Calculated properties

La6NO5(010) (C2/m), film thickness 16.3 Å | r²SCAN+rVV10 | density of states within about 0.2 eV of the Fermi energy: 0.559 states/eV per atom
Ir2La2P3Pt2 (I-4m2) | PET-MAD-S 1.6 (machine-learned potential) | lowest zone-centre optic mode frequency (negative when imaginary): 57.32 cm-1
NiSi (nickel monosilicide), (001) slab, thickness ≈ 8 Å, Pd substituted for the outermost Ni | DFT-PBEsol | avg. NN distance r_NN: 2.280 Å | height difference Δz between the highest and lowest atoms: 7.298 Å | d_NN between a substituted site and the rest of the film: 2.404 Å
VSe (vanadium monoselenide) (Pnma) | DFT-PBEsol | density of states within about 0.4 eV of the Fermi energy: 0.897 states/eV per atom
AsBaIn(100) (Pnma), film thickness 7.8 Å | DFT-r2SCAN | surface energy: 0.74 J/m²
Mg4Pd2Sn5 (P2/m), gallium-on-tin substitution (Ga_Sn) (site 2 of 3), 1 of 15 replaced | MS2 (remark: doubtful: it includes the strain energy of another functional's geometry) | energy of substitution: 0.15 eV
NbRu2Ni (P4/mmm) | optPBE-vdW | density of states within about 0.4 eV of the Fermi energy: 0.853 states/eV per atom
FeGaZr4 (P4/mcc), neutral carbon in an interstitial position (C_i), 24-atom host supercell, chemical potentials taken from the elemental phases | r²SCAN+rVV10 | E_f: -0.37 eV
C3Ge3Si5Sn (Pmm2), boron-on-carbon substitution (B_C) (site 1 of 3), 1 of 12 replaced | GFN1-xTB (tight binding) | density of states within about 0.4 eV of the Fermi energy: 0.152 states/eV per atom
C2Co3Cr4Ir (Cm) | DFT-PBEsol | E_form: 0.00 eV atom⁻¹
CoCr(001) (Pmma), film thickness 17.2 Å | PBEsol+DMFT | maximum PM-phase persistent d-shell moment: 1.465 μB | max. d-shell μ_inst: 2.591 μB | quasiparticle mass enhancement factor m*/m_b: 1.703
NiAl2O4 (nickel aluminate) (I41/amd), tin-on-nickel substitution (Sn_Ni), 1 of 4 replaced | PBEsol+U | density of states within about 0.4 eV of the Fermi energy: 0.207 states/eV per atom | spin polarization near the Fermi level: -69.34 % | net spin magnetic moment per cell: 4.462 μB | maximum spin magnetic moment on a single atom: 1.618 μB
Hf2N4NbZr (I-4m2) | DFT-PBEsol | elastic stiffness c33: 645.5 GPa | elastic stiffness c44: 116.6 GPa | polycrystalline Poisson's ratio ν (Hill average): 0.263 | polycrystalline longitudinal sound velocity: 6.797 km s⁻¹ | polycrystalline shear wave velocity: 3.853 km s⁻¹ | Debye temperature from elastic constants: 568.7 K
CoCu2Ni (R3m), neutral vacancy on the nickel sublattice (V_Ni), 36-atom supercell | SOGGA | density of states within about 0.4 eV of the Fermi energy: 0.884 states/eV per atom | spin polarization near the Fermi level: -57.59 % | net spin magnetic moment per cell: 19.3 μB | maximum spin magnetic moment on a single atom: 1.693 μB
F6LiNaTi (P312) | SevenNet-0 (machine-learned potential) | volume per atom: 12.0 Å³/atom
Al3RuSn2Y3(10-10) (P-62m), film thickness 18.6 Å | DFT-PBEsol | work function Φ: 3.46 eV
BaCuMg (P4/nmm) | DFT-r2SCAN | density of states within about 0.2 eV of the Fermi energy: 0.737 states/eV per atom
AgCuSn(110) (F-43m), film thickness 4.3 Å | DFT-PBEsol | density of states within about 0.2 eV of the Fermi energy: 0.675 states/eV per atom
Cu4NiPd (P4/mmm) | PET-OMat-S (machine-learned potential) | E_form: -0.03 eV atom⁻¹
FePd6Zn5(100) (C2/m), film thickness 6.5 Å | BEEF-vdW | work function Φ: 4.84 eV
Mo2SSe3, As substituting for Se (site 2 of 3) in a sheet, 1 in 18 | DFT-r2SCAN (remark: doubtful) | work function Φ: 5.90 eV
MgSc2Se(11-20) (R-3m), film thickness 7.2 Å | DFT (LDA) | density of states within about 0.2 eV of the Fermi energy: 0.951 states/eV per atom
O4PtRu(010) (P21/c), film thickness 4.5 Å | PBEsol+DMFT | computed bandgap energy: 0.00 eV
MoRh2Ti3(110) (P4/mmm), film thickness 6.6 Å | HSE12s | computed bandgap energy: 0.00 eV